First-principles data

Calculations on a V atom (in C4H13N2OV; bonded to 2 N and O, and to O of the surface) of the adsorbed product of the step O-V(NMe2)3* + H2O → O-V(NMe2)2(OH)* + HNMe2 (earlier: V(NMe2)4 binds at O-H and loses NMe2 as HNMe2) on low-cristobalite SiO$_{2}$ (101) facet terminated by single silanols at 4.9/nm² (coverage 0.61 per nm²) with PBEsol ΔSCF on r²SCAN+rVV10 geometries (remark: its lab check passed, but had no case like this; its calibration, in a metal, may not carry over; the product may have lower forms; less sure, as electrons probably drifted into a level that the hole pulls down; about the mean of a spin-split line; less sure for a transition metal in a compound) yield a core-level V 2p3/2 binding energy (from the vacuum level of the adsorbate-free surface, calibrated to one measured line) of 520.60 eV.